bare monoclinic HfO2(001), C atom (in C3H10NSi; bonded to 3 H and Si; one of 3 alike) of reacted SiMe3(NHSiMe3) (split into C3H10NSi (on Hf) and C3H9Si (on O)), coverage 0.95 per nm² by r2SCAN ΔSCF on r2SCAN+rVV10 geometries (remark: not checked against measurements; the surface is metastable, as it has a lower form; other products may be lower) -> core-level C 1s binding-energy shift (relative to C bonded to 3 H and Si in gaseous SiMe3(NHSiMe3)) -0.51 eV, initial-state part of the C 1s shift (relative to C bonded to 3 H and Si in gaseous SiMe3(NHSiMe3)) 0.62 eV, final-state (screening) part of the C 1s shift (relative to C bonded to 3 H and Si in gaseous SiMe3(NHSiMe3)) -1.13 eV
SiO<sub>2</sub>(101) (α-cristobalite, single SiOH: 4.9 nm⁻²), C atom (in a molecule with no bond to the surface; bonded to 2 H, C and Si) of intact adsorbed Si(nPr)(OMe)3, areal coverage of 0.61 per square nanometer by PBEsol ΔSCF on r2SCAN+rVV10 geometries (remark: not checked against measurements) -> core-level C 1s binding-energy shift (relative to C bonded to 2 H, C and Si in gaseous Si(nPr)(OMe)3) 0.73 eV
amorphous Al<sub>2</sub>O<sub>3</sub> bearing 7.2 OH groups per square nanometer, C atom (bonded to 3 H and C; one of 9 alike) of intact adsorbed Ta(NtBu)(NEt2)3, areal coverage of 0.45 per square nanometer by HSE06 ΔSCF on r2SCAN+rVV10 geometries (remark: not checked against measurements; one small patch, and a learned potential made the glass; the surface is metastable, as it has a lower form; at best metastable, as a reacted form is lower) -> core-level C 1s binding-energy shift (relative to C bonded to 3 H and C in gaseous Ta(NtBu)(NEt2)3, a mean over 9 such atoms) -0.47 eV
SiO<sub>2</sub>/4H-SiC (polar faces), C atom (bonded to 1 Cl at 1.77 Å and 3 Si at 1.87 to 1.88 Å; bonded to the added Cl; 1.0 Å into the 4H-SiC from the interface at the C face (000-1) of 4H-SiC) at a C dangling bond (backed by three Si) with added Cl (charge 0; 0.1 Å into the 4H-SiC from the interface at the C face (000-1) of 4H-SiC) in a stack by r2SCAN ΔSCF on HSE06 geometries (remark: atoms' shifts narrowly missed their lab check; one small model of the interface) -> C 1s BE shift (reference: mean peak position inside defect-free 4H-SiC) 1.45 eV